First-principles data

| Compound | System | Functional | H restoring force (t = 1.79 fs) [eV/Å] | H restoring force (t = 4.1 fs) [eV/Å] | H restoring force (t = 7.65 fs) [eV/Å] | H restoring force (t = 16.76 fs) [eV/Å] | H restoring force (t = 32.46 fs) [eV/Å] |
|---|---|---|---|---|---|---|---|
| α-cristobalite SiO2(101) with 4.9 Si-CH3 per nm² | recoil ejection of H from the surface, kick along the outward normal to the H atom, which has 1 H-C bond to the surface and is outermost, 1.63 nm² cell at 0 K, one trajectory after a recoil of 5.198 eV | r2SCAN molecular dynamics | 4.19 | 3.80 | 1.49 | 0.20 | 0.00 |